| Crystal | Case | Theory | Remark | Result |
|---|---|---|---|---|
| clean monoclinic ZrO2(-111) surface | Si atom (in C3H9Si; bonded to 3 C, and to O of the surface) of reacted SiMe3(OMe) (split into C3H9Si (on O) and CH3O (on Zr)), adsorbed at a surface density of 0.75 × 10¹⁴ per cm² | r²SCAN ΔSCF on r²SCAN+rVV10 geometries | its lab check passed, but had no case like this; other products may be lower | Si 2p3/2 core-level binding energy (CLBE, from the surface's pre-adsorption vacuum level, aligned to one measured peak) 106.01 eV |
| bare Mo(110) slab | Si atom (bonded to 2 H and 2 N, and to 2 Mo of the surface) of intact adsorbed SiH2(NMe2)2, adsorbed at a surface density of 0.89 × 10¹⁴ per cm² | RPBE ΔSCF on r²SCAN+rVV10 geometries | its lab check passed, but had no case like this | Si 2p3/2 core-level binding energy relative to EF (calibrated against one experimental peak) 100.57 eV |
| Si0.5Ge0.5(100) with Si–OH and Ge–H on every dimer, alternating sides along the dimer row | surface Si atom (bonded to O, Si and Ge, and to O of the adsorbate; 1.4 Å below the adsorbate-free surface's top heavy atom) beside reacted hexafluoroacetylacetone (enol) (inserted into a surface Ge-Si bond), adsorbed at a surface density of 0.82 × 10¹⁴ per cm² | r²SCAN ΔSCF on r²SCAN+rVV10 geometries | its lab check passed, but had no case like this; one random arrangement of the alloy; other products may be lower | Si 2p3/2 core-level binding energy (CLBE, from the surface's pre-adsorption vacuum level, aligned to one measured peak) 105.41 eV; Si 2p3/2 core-level shift with respect to the substrate line 1.77 eV; initial-state contribution to the Si 2p3/2 core-level shift relative to the substrate peak 1.01 eV; final-state relaxation term in BE(Si 2p3/2) − BE(substrate Si 2p3/2) 0.76 eV |
| Si(100)-(2×1), with one Cl on each dimer atom | surface Si atom (bonded to 3 Si, and to C of the adsorbate; 1.9 Å below the adsorbate-free surface's top heavy atom) beside reacted C2H2 (turned into C2H2Cl (with Cl from the slab, on Si)), coverage 0.85 per nm² | HSE06 ΔSCF on r²SCAN+rVV10 geometries | other products may be lower | Si 2p3/2 core-level binding energy (CLBE, from the surface's pre-adsorption vacuum level, aligned to one measured peak) 105.26 eV; Si 2p3/2 core-level shift with respect to the substrate line 0.19 eV |